First-principles data

Calculations on CHf3O8 in R3m with r2SCAN+D3(BJ)-ATM (remark: doubtful: it includes the strain energy of another functional's geometry) yield a formation energy of -2.7 eV/atom.